Simulation summary

## Pb3S2Se [P4/mmm]
GGA-PBEsol results
c44: 18.15 GPa
Poisson's ratio (Hill): 0.270
polycrystalline P-wave velocity: 3.527 km s⁻¹
shear sound speed (polycrystalline): 1.981 km s⁻¹
θD^el: 219.7 K
hole effective mass mh* harmonically averaged over directions: 0.117 mₑ

## LaHfRh2 [P4/mmm]
PET-OMat-S (machine-learned potential) results
c44: 16.84 GPa
Poisson's ratio (Hill): 0.384
polycrystalline P-wave velocity: 3.813 km s⁻¹
shear sound speed (polycrystalline): 1.653 km s⁻¹
θD^el: 204.5 K

## SiBiS3 [P-31m]
PET-OMAD-S+D3(BJ) (machine-learned potential) results
c44: 9.49 GPa
Poisson's ratio (Hill): 0.310

## K2FCl [R-3m]
SevenNet-0 (machine-learned potential) results
c44: 13.24 GPa
Poisson's ratio (Hill): 0.280
polycrystalline P-wave velocity: 3.993 km s⁻¹
shear sound speed (polycrystalline): 2.209 km s⁻¹
θD^el: 248.0 K